Calculated properties

Calculations on an O atom (of a hydroxyl; neighbours In at 2.13 Å (which has 6 O), In at 2.16 Å (6 O); H at 0.985 Å; 0.98 Å from the defect) at interstitial H (charge +1; as a hydroxyl; nearest metals In at 2.5 Å, In at 2.6 Å, In at 2.7 Å, In at 2.7 Å and Ga at 3.2 Å) in amorphous indium gallium oxide with an atomic In:Ga ratio of 2:1 with r2SCAN with half a core hole (remark: such values missed their lab check; a learned potential made the glass) yield a shift of the onset of the O K-edge absorption (relative to the same atom without the defect) of 1.60 eV and a shift of the centroid of the O K-edge absorption (relative to the same atom without the defect) of 1.29 eV. Calculations on the Ag–In complex (AgCd–InCd) in zinc blende CdTe (F-43m) (charge 0, atom: Te with 1 In at 2.80 Å, 1 Ag at 2.82 Å and 2 Cd at 2.85 to 2.86 Å, 2.8 Å from the defect) with r2SCAN ΔSCF (remark: such values missed their lab check, which had only other elements) yield a core-level Te 3d binding-energy shift (relative to the perfect crystal) of 0.12 eV, an initial-state part of the Te 3d shift (relative to the perfect crystal) of 0.16 eV and a final-state (screening) part of the Te 3d shift (relative to the perfect crystal) of -0.04 eV. Calculations on gaseous AlMe(nPr) (name: methyl(propyl)aluminium) with G0W0@ωB97X-D3(BJ)//ωB97X-D3(BJ) (remark: not checked against measurements) yield a binding energy of occupied level 7 (counted from the highest, with levels of like energy grouped) of 13.0 eV, a binding energy of occupied level 8 (counted from the highest, with levels of like energy grouped) of 13.1 eV, a binding energy of occupied level 9 (counted from the highest, with levels of like energy grouped) of 13.8 eV, a binding energy of occupied level 10 (counted from the highest, with levels of like energy grouped) of 15.2 eV, a binding energy of occupied level 11 (counted from the highest, with levels of like energy grouped) of 15.7 eV and a binding energy of occupied level 12 (counted from the highest, with levels of like energy grouped) of 19.3 eV. Calculations on an O atom (bonded to 1 In and 3 Zn; 3.68 Å from the defect) at an O vacancy (charge 0; the missing O was bonded to 4 Zn; nearest metals Zn at 1.7 Å, Zn at 1.8 Å, Zn at 1.9 Å, Zn at 2.1 Å and Zn at 3.2 Å) in amorphous In-Zn oxide (In:Zn = 1:5) with HSE06 on r2SCAN geometries (remark: such values missed their lab check; a learned potential made the glass; it may ionize in a larger cell) yield a quadrupole coupling C_Q of ¹⁷O of 3.29 MHz. With HSE06 ΔSCF, we obtain for an O atom (bonded to 2 Si at 1.64 Å with an angle of 129°; 2.5 Å from the defect's centre; 1.8 Å into the Si from the interface) at a regular Si-Si bond with added NH (charge 0; 1.2 Å into the Si from the interface) in a stack of (001)Si/SiO2 structure (model no. 3) (remark: atoms' shifts narrowly missed their lab check; one small model of the interface; includes this model's interface dipole) a core-level O 1s binding-energy shift (relative to the mean line inside the amorphous SiO2 without the defect) of -1.47 eV. Calculations on the reaction between HF and In(OH)2(OInCl2(H2O))(H2O) in water yielding InFCl2(H2O) and In(OH)3(H2O) (non-ionized species at 1 mol·L⁻¹ in pure water, solvent not modeled explicitly) with ωB97M-V/C-PCM//B3LYP-D4 (remark: checked against only a few measurements) yield a Gibbs energy of reaction at 25 °C of 13.4 kJ/mol. With r²SCAN, we obtain for Zn at the Σ3 (111)[1-10] symmetric tilt grain boundary in fcc Rh (substituting for Rh 2.2 Å from the boundary plane, one solute atom per 0.75 nm²) (remark: this method missed its lab check) a segregation energy from a substitutional site in bulk Rh (negative if bound) of -0.09 eV. With ωB97M-V/SMD//B3LYP-D4, we obtain for Ti–O bond cleavage in Ti(OH)3-OTi(OH)3 (a cluster model of TiO2) by HF together with H3O⁺ in aqueous solution (3 extra explicit H2O, [etchant] = 1 M (pre-associated), not the lowest path found, metal first coordinates the incoming group) (remark: this method missed its lab check; the metal has fewer neighbors than in many solids, so may react far more easily than its film; the metal may hold too few waters; ωB97M-V's barriers on metals are below measured ones; forms with a further bridge, which can be much lower, were left out) a Gibbs energy barrier at 25 °C (largest rise from the reactants or any minimum reached first) of 57.3 kJ/mol. Calculations on the reaction O-SiHMe2* + H2O → O-SiMe2(OH)* + H2 (co-reactant's ligand exchange; following O-H* + SiH2Me2 → O-SiHMe2* + H2; the grafted Si is bonded to one O of the surface) on α-cristobalite SiO2(101) slab with 4.9 single Si–OH groups per square nanometer of surface (A_cell = 1.63 nm²) with transition-state theory on HSE06-D3(BJ)//r2SCAN+rVV10 with a CCSD(T) cluster correction (remark: r2SCAN+rVV10 missed its lab check on barriers) yield a log10 of the rate constant of crossing the barrier in s⁻¹ (from the adsorbed state, 300 °C) of -4.2 and a log10 of the rate constant of crossing the barrier in s⁻¹ (from the adsorbed state, 400 °C) of -2.2. With LAK on r2SCAN geometries, we obtain for an O atom (bonded to 1 In and 3 Zn; 3.17 Å from the defect) at an O vacancy with one H 2.4 Å away (charge -1; as H on metal; the missing O was bonded to 1 In and 3 Zn; the metals nearest to the vacant site are In at 1.7 Å, Zn at 1.8 Å, Zn at 2.0 Å, Zn at 2.3 Å and In at 3.3 Å) in amorphous indium zinc oxide with an atomic In:Zn ratio of 1:3 (remark: such values missed their lab check; a learned potential made the glass; it may ionize in a larger cell; metals trap two of the electrons, and in HSE06 such forms are almost never as stable as charge +1) a quadrupole coupling C_Q of ¹⁷O of -2.38 MHz. Calculations on a Pd substitutional on Ti (PdTi) in Ti2CN (I4_1/amd) (chemically ordered alloy) with r²SCAN (remark: not checked against measurements) yield a solution energy (against bulk Pd and bulk Ti) of 6.17 eV. Calculations on Li on Ga's site next to Ti on Ga's site in beta-Ga2O3 (C2/m) (charge 0, spin 1/2, on the Ga site with 4 O at a mean 1.84 Å and the Ga site with 6 O at a mean 2.00 Å, about C1 symmetry, nucleus: Ga with 4 O at 1.83 to 1.86 Å, 3.31 Å from the atom with the most spin) with r2SCAN on HSE06 geometries (remark: the isotropic part lacks core polarization; in a test radical the isotropic part was over 25% off the all-electron value) yield an isotropic ⁶⁹Ga hyperfine coupling a of -21.6 MHz and an axial ⁶⁹Ga hyperfine coupling b (A∥ = a + 2b) of 0.63 MHz.